Computed values

[PBEsol] YScIrNi (F-43m): elastic constant C44 = 48.01 GPa, Drude plasma energy (mean over directions) = 5.403 eV, resistivity times mean free path, ρλ (mean over directions) = 10.27 10⁻¹⁶ Ω m², Poisson's ratio (Hill average) = 0.355, longitudinal speed of sound in a polycrystal = 4.522 km/s, transverse speed of sound in a polycrystal = 2.144 km/s
[PET-OMat-S (machine-learned potential)] NbW3TiC5 (P3m1): elastic constant C44 = 112.5 GPa, Poisson's ratio (Hill average) = 0.274, longitudinal speed of sound in a polycrystal = 6.821 km/s, transverse speed of sound in a polycrystal = 3.808 km/s, elastic Debye temperature = 571.0 K
[PBEsol] potassium hexafluoroiridate(V) (R-3m): elastic constant C44 = 5.87 GPa, largest spin moment on one atom = 0.989 μB, Poisson's ratio (Hill average) = 0.332, longitudinal speed of sound in a polycrystal = 2.322 km/s, transverse speed of sound in a polycrystal = 1.166 km/s, elastic Debye temperature = 156.3 K
[PET-OMat-S (machine-learned potential)] Sr2LaCu (P4mm): elastic constant C44 = 10.97 GPa, Poisson's ratio (Hill average) = 0.272, longitudinal speed of sound in a polycrystal = 2.913 km/s, transverse speed of sound in a polycrystal = 1.630 km/s, elastic Debye temperature = 162.1 K